First-principles data

According to r2SCAN with HSE06 band edges, a sodium atom occupying an aluminum lattice site in YAG garnet (on the 16a site with 6 O neighbours at a mean 1.92 Å, with the pure elements as reservoirs) (remark: a lower state may be missing; not checked against measurements) has a defect formation energy E^f for a mid-gap Fermi level of 6.00 eV and a preferred defect charge q with the electron chemical potential at mid-gap of -2 e.
At the rev-vdW-DF2 with HSE06 band edges level, a cadmium atom occupying a tin lattice site in rutile tin dioxide (P4_2/mnm) (with the pure elements as reservoirs) (remark: not checked against measurements) shows a defect formation energy E^f for a mid-gap Fermi level of 5.67 eV and a preferred defect charge q with the electron chemical potential at mid-gap of -1 e.
According to DFT-HSE06, an interstitial hydrogen atom in α-silicon nitride (P31c) (with the pure elements as reservoirs) (remark: a lower state may be missing; not checked against measurements) has a defect formation energy E^f for a mid-gap Fermi level of 1.12 eV, a preferred defect charge q with the electron chemical potential at mid-gap of 1 e, an E_f(q = +1, EF = E_VBM) of -1.94 eV and an E_f(q = -1, EF = E_VBM) of 5.43 eV.
At the DFT-HSE06 level, an interstitial chromium atom in rhombohedral bismuth telluride (with the pure elements as reservoirs) (remark: a lower state may be missing; a hybrid suits this metal reservoir poorly; not checked against measurements) shows a defect formation energy E^f for a mid-gap Fermi level of -0.06 eV, a preferred defect charge q with the electron chemical potential at mid-gap of 2 e, an E_f(q = +2, EF = E_VBM) of -0.90 eV and an E_f(q = +1, EF = E_VBM) of -0.44 eV.
At the DFT-HSE06 level, an iodine atom occupying a germanium lattice site in zinc-blende Ge0.5Si0.5 (F-43m) (with the pure elements as reservoirs) (remark: not checked against measurements) shows a defect formation energy E^f for a mid-gap Fermi level of 4.14 eV, a preferred defect charge q with the electron chemical potential at mid-gap of 1 e, an E_f(q = +2, EF = E_VBM) of 3.25 eV, an E_f(q = +1, EF = E_VBM) of 3.60 eV, an E_f(q = 0, EF = E_VBM) of 4.49 eV and an E_f(q = -1, EF = E_VBM) of 5.51 eV.
According to rev-vdW-DF2 with HSE06 band edges, an interstitial aluminum atom in rhombohedral indium gallium zinc oxide (ZnInGaO4) (R3m) (with the pure elements as reservoirs) (remark: a lower state may be missing; the guest may have taken a host atom's site; an unsure finite-size correction; not checked against measurements) has a defect formation energy E^f for a mid-gap Fermi level of -4.15 eV and a preferred defect charge q with the electron chemical potential at mid-gap of 3 e.
At the DFT-HSE06 level, an indium atom occupying a zirconium lattice site in m-zirconia (with the pure elements as reservoirs) (remark: a hybrid suits this metal reservoir poorly; not checked against measurements) shows a defect formation energy E^f for a mid-gap Fermi level of 6.65 eV, a preferred defect charge q with the electron chemical potential at mid-gap of -1 e and an E_f(q = -1, EF = E_VBM) of 9.28 eV.
According to r2SCAN with HSE06 band edges, an indium atom occupying a boron lattice site in monoclinic Al7BN8 (Cm) (an ordered alloy, with the pure elements as reservoirs) (remark: not converged with the cell's size; not checked against measurements) has a defect formation energy E^f for a mid-gap Fermi level of 0.46 eV and a preferred defect charge q with the electron chemical potential at mid-gap of 0.00 e.
According to DFT-HSE06, Ir on Ga's site in wurtzite GaN (P63mc) (with the pure elements as reservoirs) (remark: a hybrid suits this metal reservoir poorly; not checked against measurements) has a defect formation energy E^f for a mid-gap Fermi level of 5.31 eV, a preferred defect charge q with the electron chemical potential at mid-gap of 1 e, an E_f(q = +2, EF = E_VBM) of 2.34 eV, an E_f(q = +1, EF = E_VBM) of 3.70 eV, an E_f(q = 0, EF = E_VBM) of 5.63 eV and an E_f(q = -1, EF = E_VBM) of 8.19 eV.
According to rev-vdW-DF2 with HSE06 band edges, a lead atom occupying a carbon lattice site in β-silicon carbide (with the pure elements as reservoirs) (remark: not converged with the cell's size; not checked against measurements) has a defect formation energy E^f for a mid-gap Fermi level of 9.49 eV and a preferred defect charge q with the electron chemical potential at mid-gap of 1 e.
According to r2SCAN with HSE06 band edges, interstitial O in zinc-blende GaP (F-43m) (with the pure elements as reservoirs) (remark: a lower state may be missing; not checked against measurements) has a defect formation energy E^f for a mid-gap Fermi level of -1.32 eV and a preferred defect charge q with the electron chemical potential at mid-gap of 0.00 e.
At the r2SCAN+rVV10 with HSE06 band edges level, a lithium atom occupying a boron lattice site in h-boron nitride (P6_3/mmc) (with the pure elements as reservoirs) (remark: not converged with the cell's size; not checked against measurements) shows a defect formation energy E^f for a mid-gap Fermi level of 6.35 eV and a preferred defect charge q with the electron chemical potential at mid-gap of -1 e.
According to DFT-HSE06, an aluminum atom occupying an arsenic lattice site in monoclinic arsenic triselenide (on the 4e site with 3 Se neighbours at a mean 2.42 Å, with the pure elements as reservoirs) (remark: not checked against measurements) has a defect formation energy E^f for a mid-gap Fermi level of -1.48 eV, a preferred defect charge q with the electron chemical potential at mid-gap of 0.00 e and an E_f(q = 0, EF = E_VBM) of -1.48 eV.
According to r2SCAN with HSE06 band edges, an interstitial chromium atom in cubic diamond (carbon) (with the pure elements as reservoirs) (remark: a lower state may be missing; not checked against measurements) has a defect formation energy E^f for a mid-gap Fermi level of 15.41 eV and a preferred defect charge q with the electron chemical potential at mid-gap of 0.00 e.
At the DFT-HSE06 level, a barium atom occupying a molybdenum lattice site in 2H-molybdenum disulfide (with the pure elements as reservoirs) (remark: not converged with the cell's size; a hybrid suits this metal reservoir poorly; not checked against measurements) shows a defect formation energy E^f for a mid-gap Fermi level of 5.64 eV, a preferred defect charge q with the electron chemical potential at mid-gap of -1 e, an E_f(q = 0, EF = E_VBM) of 6.20 eV, an E_f(q = -1, EF = E_VBM) of 6.37 eV and an E_f(q = -2, EF = E_VBM) of 7.57 eV.
At the DFT-HSE06 level, P on Si's site in HfSiO4 (I41/amd) (with the pure elements as reservoirs) (remark: not checked against measurements) shows a defect formation energy E^f for a mid-gap Fermi level of 1.75 eV, a preferred defect charge q with the electron chemical potential at mid-gap of 1 e, an E_f(q = +1, EF = E_VBM) of -1.86 eV and an E_f(q = -1, EF = E_VBM) of 9.61 eV.
According to rev-vdW-DF2 with HSE06 band edges, a tantalum atom occupying a boron lattice site in zinc-blende boron phosphide (F-43m) (with the pure elements as reservoirs) (remark: not converged with the cell's size; not checked against measurements) has a defect formation energy E^f for a mid-gap Fermi level of 5.97 eV and a preferred defect charge q with the electron chemical potential at mid-gap of 0.00 e.
At the DFT-HSE06 level, a molybdenum atom occupying a gallium lattice site in zinc-blende gallium arsenide (F-43m) (with the pure elements as reservoirs) (remark: a hybrid suits this metal reservoir poorly; not checked against measurements) shows a defect formation energy E^f for a mid-gap Fermi level of 2.73 eV, a preferred defect charge q with the electron chemical potential at mid-gap of 1 e, an E_f(q = +1, EF = E_VBM) of 2.05 eV, an E_f(q = 0, EF = E_VBM) of 2.91 eV and an E_f(q = -1, EF = E_VBM) of 4.05 eV.
At the rev-vdW-DF2 with HSE06 band edges level, a germanium atom occupying a phosphorus lattice site in cubic indium phosphide (F-43m) (with the pure elements as reservoirs) (remark: not checked against measurements) shows a defect formation energy E^f for a mid-gap Fermi level of 1.35 eV and a preferred defect charge q with the electron chemical potential at mid-gap of -1 e.
At the DFT-HSE06 level, a gallium atom occupying a molybdenum lattice site in 2H-molybdenum diselenide (P6_3/mmc) (with the pure elements as reservoirs) (remark: a hybrid suits this metal reservoir poorly; not checked against measurements) shows a defect formation energy E^f for a mid-gap Fermi level of 3.81 eV, a preferred defect charge q with the electron chemical potential at mid-gap of -1 e, an E_f(q = 0, EF = E_VBM) of 3.99 eV, an E_f(q = -1, EF = E_VBM) of 4.52 eV and an E_f(q = -2, EF = E_VBM) of 5.50 eV.
According to r2SCAN with HSE06 band edges, Co on Ga's site in GaAl7N8 (Cm) (an ordered alloy, with the pure elements as reservoirs) (remark: not checked against measurements) has a defect formation energy E^f for a mid-gap Fermi level of 2.54 eV and a preferred defect charge q with the electron chemical potential at mid-gap of -1 e.
At the r2SCAN with HSE06 band edges level, a cobalt atom occupying a titanium lattice site in tetragonal perovskite barium titanate (with the pure elements as reservoirs) (remark: the perfect host is probably unstable at 0 K; not checked against measurements) shows a defect formation energy E^f for a mid-gap Fermi level of 7.33 eV and a preferred defect charge q with the electron chemical potential at mid-gap of -2 e.
According to DFT-HSE06, a gallium atom occupying a tin lattice site in α-tin monoxide (with the pure elements as reservoirs) (remark: an unsure finite-size correction; not checked against measurements) has a defect formation energy E^f for a mid-gap Fermi level of 0.28 eV, a preferred defect charge q with the electron chemical potential at mid-gap of -1 e and an E_f(q = -1, EF = E_VBM) of 0.45 eV.
According to r2SCAN with HSE06 band edges, substitutional tin in diamond cubic silicon (with the pure elements as reservoirs) (remark: not checked against measurements) has a defect formation energy E^f for a mid-gap Fermi level of 0.66 eV and a preferred defect charge q with the electron chemical potential at mid-gap of 0.00 e.
According to DFT-HSE06, substitutional gadolinium in diamond-cubic germanium (with the pure elements as reservoirs) (remark: an unsure finite-size correction; the guest's 4f shell is frozen; not checked against measurements) has a defect formation energy E^f for a mid-gap Fermi level of 1.41 eV, a preferred defect charge q with the electron chemical potential at mid-gap of -1 e and an E_f(q = -1, EF = E_VBM) of 1.78 eV.
At the rev-vdW-DF2 with HSE06 band edges level, an interstitial ruthenium atom in ferroelectric lithium tantalate (R3c) (with the pure elements as reservoirs) (remark: a lower state may be missing; not checked against measurements) shows a defect formation energy E^f for a mid-gap Fermi level of 1.82 eV and a preferred defect charge q with the electron chemical potential at mid-gap of 2 e.
According to r2SCAN with HSE06 band edges, a bismuth atom occupying a silicon lattice site in α-quartz silica (with the pure elements as reservoirs) (remark: not converged with the cell's size; not checked against measurements) has a defect formation energy E^f for a mid-gap Fermi level of 7.65 eV and a preferred defect charge q with the electron chemical potential at mid-gap of -1 e.
At the rev-vdW-DF2 with HSE06 band edges level, an interstitial fluorine atom in triclinic ordered Hf0.5Zr0.5O2 (P-1) (an ordered alloy, with the pure elements as reservoirs) (remark: a lower state may be missing; not checked against measurements) shows a defect formation energy E^f for a mid-gap Fermi level of -1.47 eV and a preferred defect charge q with the electron chemical potential at mid-gap of -1 e.
At the rev-vdW-DF2 with HSE06 band edges level, a germanium atom occupying an antimony lattice site in zinc-blende aluminum antimonide (with the pure elements as reservoirs) (remark: not checked against measurements) shows a defect formation energy E^f for a mid-gap Fermi level of 0.31 eV and a preferred defect charge q with the electron chemical potential at mid-gap of -1 e.
At the rev-vdW-DF2 with HSE06 band edges level, an iridium atom occupying an aluminum lattice site in monoclinic ordered In0.125Al0.875N (Cm) (an ordered alloy, on the 4b site with 4 N neighbours at a mean 1.90 Å, with the pure elements as reservoirs) (remark: not checked against measurements) shows a defect formation energy E^f for a mid-gap Fermi level of 7.42 eV and a preferred defect charge q with the electron chemical potential at mid-gap of 1 e.
At the rev-vdW-DF2 with HSE06 band edges level, a nitrogen atom occupying a phosphorus lattice site in zinc-blende aluminum phosphide (F-43m) (with the pure elements as reservoirs) (remark: not checked against measurements) shows a defect formation energy E^f for a mid-gap Fermi level of -0.28 eV and a preferred defect charge q with the electron chemical potential at mid-gap of 0.00 e.
According to DFT-HSE06, an interstitial sodium atom in C-type scandium oxide (with the pure elements as reservoirs) (remark: a lower state may be missing; not checked against measurements) has a defect formation energy E^f for a mid-gap Fermi level of 1.17 eV, a preferred defect charge q with the electron chemical potential at mid-gap of 1 e, an E_f(q = +1, EF = E_VBM) of -1.69 eV and an E_f(q = 0, EF = E_VBM) of 3.42 eV.